First-principles data

Experiment gives AlTa2 (P42/mnm) a band gap of 0 eV (metallic, no gap). When AlTa<sub>2</sub> (I4/mcm) is calculated with HSE06, the calculated energy band gap is 0.00 eV.